Computed values

[transition-state theory on r2SCAN+rVV10] isolated W adatom on 2 ML of pseudomorphic Pd on Ru(0001) (remark: not checked against measurements; the added element's arrangement is assumed; the prefactor is assumed, and may be tenfold off): rate constant k_hop(25 °C) per path, easiest direction = 3.4e+10 s⁻¹, rate constant k_hop(100 °C) per path, easiest direction = 1.2e+11 s⁻¹
[transition-state theory on r2SCAN+rVV10] individual Ti adatom on Cu(110) at +3% (tensile) in-plane biaxial strain (remark: not checked against measurements; the adatom is metastable, as it's lower once it enters or rearranges the surface): rate constant k_hop(25 °C) per path, easiest direction = 1.6e+09 s⁻¹, rate constant k_hop(100 °C) per path, easiest direction = 7e+09 s⁻¹, rate constant k_hop(250 °C) per path, easiest direction = 3.8e+10 s⁻¹, rate constant k_hop(400 °C) per path, easiest direction = 9.6e+10 s⁻¹
[transition-state theory on r2SCAN+rVV10 with PBEsol's prefactor] a single Mn adatom on Pd(100) (remark: this method missed its lab check on barriers; the slab's magnetism may be an artefact): rate constant k_hop(25 °C) per path, easiest direction = 0.59 s⁻¹, rate constant k_hop(100 °C) per path, easiest direction = 220 s⁻¹, rate constant k_hop(250 °C) per path, easiest direction = 190000 s⁻¹, rate constant k_hop(400 °C) per path, easiest direction = 8.1e+06 s⁻¹
[transition-state theory on PBEsol] a single W adatom on Rh(111) under 1.5% of biaxial compression (remark: not checked against measurements): rate constant k_hop(25 °C) per path, easiest direction = 97000 s⁻¹, rate constant k_hop(100 °C) per path, easiest direction = 3.1e+06 s⁻¹, rate constant k_hop(250 °C) per path, easiest direction = 1.6e+08 s⁻¹, rate constant k_hop(400 °C) per path, easiest direction = 1.4e+09 s⁻¹
[transition-state theory on rev-vdW-DF2 with r2SCAN+rVV10's prefactor] isolated Nb adatom on a 1T-ZrS2 monolayer (remark: the same calculation in r2SCAN+rVV10 missed its lab check on barriers): rate constant k_hop(25 °C) per path, easiest direction = 2.1e-08 s⁻¹, rate constant k_hop(100 °C) per path, easiest direction = 0.00027 s⁻¹, rate constant k_hop(250 °C) per path, easiest direction = 13 s⁻¹, rate constant k_hop(400 °C) per path, easiest direction = 5300 s⁻¹